{"compound": "interstitial H atom in the vicinity of the a-Al2O3/a-SiO2 interface", "system": "depth of 3.6 Å in amorphous SiO2 from interface 1, 1 O neighbor(s) in charge state +1, 1 Si neighbor(s) in charge state -1", "method": "HSE06", "remark": "one site in one model; shallow levels aren't counted; its depth differs with its charge", "most stable defect charge state with the Fermi energy at the amorphous Al2O3 valence-band edge [e]": 1, "stable charge state at the CBM of amorphous Al2O3 [e]": -1}